DFT results

| formula | space group | case | theory | result |
|---|---|---|---|---|
| Al2AsN | P4/mmm | - | r2SCAN | mixing energy relative to AlN and AlAs in the Fm-3m structure 864.2 meV atom⁻¹ |
| ordered Ga0.5Al0.5P | P3m1 | (11-20)-oriented surface, thickness t = 5.8 Å | PBEsol | average nearest-neighbor distance 2.327 angstrom; separation of the film's two opposite outermost atomic planes 4.217 angstrom; minimum atomic pair distance r_min 2.296 angstrom |